Calculations on TiVCo [Cmcm] with r2SCAN yield an absorption of a small sphere in water (400 to 700 nm) of 9.6 μm²/μm³ and an absorption of a small sphere in water (700 to 1350 nm) of 3.9 μm²/μm³.

Calculations on F6 Fr2 Ni1 Rb1 [I4/mmm] with r2SCAN+U yield an electron density of states mass of 6.0 m_e, an effective density of conduction states at 300 K of 3.7e+20 per cm³, a distance to the next conduction band of its spin of 4.68 eV, a distance to the conduction bottom of the other spin of 1.51 eV, a hole mass of 3.6 m_e and a hole density of states mass of 7.4 m_e.

With r2SCAN, we obtain for Cs1 Hf1 Ni1 S3 [P-1] a mean Bader basin volume (Cs) of 35.5 Å³, a mean Bader basin volume (Ni) of 12.3 Å³, a mean Bader basin volume (Hf) of 12.3 Å³ and a mean Bader basin volume (S) of 27.8 Å³.

Calculations on MnScAlS4 [Imma] with r2SCAN yield a mean Bader charge (Mn) of 1.30 e, a mean Bader charge (Sc) of 1.89 e, a mean Bader charge (Al) of 2.34 e and a mean Bader charge (S) of -1.38 e.

With HSE06, we obtain for F13 Ga1 Sb4 [I-4] a calculated least direct gap of 5.91 eV, a calculated band gap with spin-orbit coupling of 5.73 eV and a calculated least direct gap with spin-orbit coupling of 5.86 eV.

With HSE06, we obtain for Ga4 Li1 O8 V1 [C2/m] a sizes of the largest moments within atomic spheres (V) of 1.54 μB.

Calculations on C4 Co3 O12 Sr1 [R3] with r2SCAN+U yield an effective density of valence states at 300 K of 2.7e+20 per cm³, a distance to the next valence band of its spin of 0.03 eV and a distance to the valence top of the other spin of 0.09 eV.

With HSE06, we obtain for Ag1 Br4 Cs1 Mn1 [P21/m] a calculated least direct gap of 3.84 eV.

With r2SCAN shifted to the HSE06 gap, we obtain for Na4 S8 Ti1 Y3 [R-3m] a calculated onset above band gap of 0.19 eV, an onset of direct absorption at 10 per μm of 4.37 eV, a direct absorption at 589 nm of 0.00 per μm and an efficiency of an ideal solar cell 0.5 μm thick by direct absorption of 7.3 %.

Calculations on Bi3 La1 Zr1 [Pbcm] with r2SCAN+rVV10 yield a field gradient Vzz (La) of -4.91 ×10²¹ V/m², a field gradient's asymmetry (La) of 0.30, a quadrupole coupling size (La) of 24.4 MHz, a highest NQR line (La) of 5.19 MHz, a field gradient Vzz (Zr) of -7.71 ×10²¹ V/m² and a field gradient's asymmetry (Zr) of 0.07.

With r2SCAN+U, we obtain for Cs2 Mn1 O4 [Pnma] an elastic constant (C44) of 11.7 GPa, an elastic constant (C55) of 12.8 GPa and an elastic constant (C66) of 12.3 GPa.

With r2SCAN, we obtain for Ag4 Al1 In2 [Cm] a states at the Fermi level of 0.29 per eV per atom.